| Compound | Space group | Case | Method | Remark | Surface energy per unit area [J/m²] |
|---|---|---|---|---|---|
| AgCrTe2 | R-3m | (11-20) surface, 3.9 Å film | DFT-PBEsol | - | 0.40 |
| intermetallic Pt5AgZn6 | Cmmm | (010) surface, 12.0 Å thick layer | DFT-HSE06 | doubtful: it includes the strain energy of another functional's geometry | 1.60 |
| intermetallic CaLa3Pt2 | Pmc21 | (110) surface, 8.6 Å thick layer | DFT-HSE06 | doubtful: it includes the strain energy of another functional's geometry | 0.79 |
| Sc3GaO | P63/mmc | (10-10) surface, 10.5 Å film | DFT-HSE06 | doubtful: it includes the strain energy of another functional's geometry | 1.28 |
| SrI2 (strontium iodide) | Pbca | (010) surface, 22.7 Å thick layer | DFT-r2SCAN | - | 0.21 |
| YPd2Ge2 | I4/mmm | (100) surface, 8.4 Å film | DFT-PBEsol | - | 1.47 |
| L10 CoNi | - | (110) surface, 8.6 Å thick layer | TM | doubtful: it includes the strain energy of another functional's geometry | 3.05 |
| F8SiZn2 | C2/m | (100) surface, 8.7 Å thick layer | r2SCAN+D3(BJ) | - | 0.68 |